DFT results

Task: estimate the SevenNet-0 (machine-learned potential) result for tetragonal PdSc2Zr [No. 123] (remark: doubtful: it relaxed to a cell whose proportions differ from the given one's by over 8%).
Answer: enthalpy of formation -0.48 eV/atom

Q: What does DFT (r2SCAN) give for tetragonal PtV8 [No. 139]?
A: The enthalpy of formation is -0.23 eV/atom.

Task: estimate the PET-OMAD-S (machine-learned potential) result for MoW3Ru10Cu2 [Imm2].
Answer: enthalpy of formation 0.00 eV/atom

Q: What does DFT (r2SCAN) give for monoclinic BiSbSnZn [No. 9]?
A: The enthalpy of formation is -0.03 eV/atom.

Q: What does DFT (PBEsol) give for triclinic ordered AgGaS0.5Se1.5 [No. 1]?
A: The enthalpy of formation is -0.32 eV/atom.

Q: What does hybrid DFT (HSE06) give for tetragonal Ir2LaZr2 [No. 139] (remark: doubtful: it includes the strain energy of another functional's geometry)?
A: The enthalpy of formation is -0.88 eV/atom.

Task: estimate the DFT (PBEsol) result for monoclinic lanthanum oxyorthosilicate [No. 14].
Answer: enthalpy of formation -3.39 eV/atom

Task: estimate the hybrid DFT (HSE06) result for orthorhombic AsRu5Ta2 [No. 55] (remark: doubtful: it includes the strain energy of another functional's geometry).
Answer: enthalpy of formation -0.57 eV/atom